First-principles data

WSn₃O₈ [Pmmm], -0.5% biaxial strain in the (100) plane by DFT-PBEsol -> volume 12.2 Å³ per atom